Simulation summary

r2SCAN predicts that a (010) slab of La₅AuSn₂ (Pbam, #55) (12.8 Å thick film) has a γ_surf of 0.91 J/m2.

HSE06 gives a (001) slab of Pd₄Te (P4̄2₁c, #114) (5.7 Å thick film) (remark: doubtful: it includes the strain energy of another functional's geometry) a γ_surf of 1.20 J/m2.

PET-OMAD-S (machine-learned potential) gives a (110) slab of In₅Sn₆ (C2/m, #12) (5.4 Å thick film) a γ_surf of 0.37 J/m2.

rev-vdW-DF2 predicts that a (100) slab of Mg₄ScSe₅ (I4/mmm, #139) (7.7 Å thick film) (remark: doubtful: it includes the strain energy of another functional's geometry) has a γ_surf of 0.86 J/m2.

PBEsol gives a (100) slab of Ni₃Ge (I4/mmm, #139) (9.0 Å thick film) a γ_surf of 2.14 J/m2.

HSE06 gives a (112̄0) slab of MgCdSTe (R3m, #160) (6.5 Å thick film) a γ_surf of 0.32 J/m2.

r2SCAN predicts that a (100) slab of RhCoP (P4/nmm, #129) (3.5 Å thick film) has a γ_surf of 1.90 J/m2.

TM gives a (112̄0) slab of BaGa₂Ge₂ (P3̄m1, #164) (10.8 Å thick film) (remark: doubtful: it includes the strain energy of another functional's geometry) a γ_surf of 0.58 J/m2.

HSE06 predicts that the (010) surface of Pd6Ag5Bi (Cmmm) (12.5 Å film) (remark: doubtful: it includes the strain energy of another functional's geometry) has a γ_surf of 1.04 J/m2.

GAM gives a (112̄0) slab of Li₂CaAg₂As₂ (R3̄m, #166) (11.0 Å thick film) (remark: doubtful: it includes the strain energy of another functional's geometry) a γ_surf of 0.53 J/m2.

r²SCAN+D3(BJ) gives the (10-10) surface of CdCN2 (R-3m) (4.1 Å film) a γ_surf of 1.16 J/m2.

PET-OMat-S (machine-learned potential) predicts that the (11-20) surface of WB2 (R-3m) (4.5 Å film) has a γ_surf of 2.99 J/m2.